Computed values

optB88-vdW run on SnGeHf₂O₆, free-standing 2D crystal (remark: doubtful: the cell and its end members may not have kept one structure) finished: ΔE_mix vs. isostructural 2D SnHfO₃ and 2D GeHfO₃ = -0.796 meV atom⁻¹